First-principles data

| Formula | Case | Method | Remark | Result |
|---|---|---|---|---|
| clean (0001) facet of Ru | reaction HfCl4 → HfCl3* + Cl* at a full inhibitor layer of isopropanol (bound by iPrOH → C3H7O* + ½ H2; 3.8 per nm²), 1.57 nm² periodic slab model | r2SCAN+rVV10 | not checked against measurements; the inhibitors move aside, over an unknown barrier | E(adsorbed products) − E(separated reactants) -2.05 eV |
| Si-C bond breaking by HF in the water-solvated Si(OSiH3)(OH)2-CH3 cluster model of a low-permittivity organosilicate | associative attack at 1 molar etchant, with 3 more water molecules included explicitly | PBE0-D3(BJ)/SMD//B3LYP-D4 | this method missed its lab check | ΔG(separated reactants → reactant complex) at 25 °C 13.9 kJ mol⁻¹; ΔG‡(TS1) relative to separated reactants (Si–F formation + 4 H transfers, 25 °C) 114.4 kJ mol⁻¹; Gibbs free energy of the intermediate (adduct) relative to the separated reactants at 25 °C 48.8 kJ mol⁻¹; Gibbs free energy of TS2 (Si–C bond cleavage with 3 H transfers) relative to the separated reactants at 25 °C 161.4 kJ mol⁻¹; free energy of the product complex with respect to the isolated reactants at 25 °C -89.2 kJ mol⁻¹ |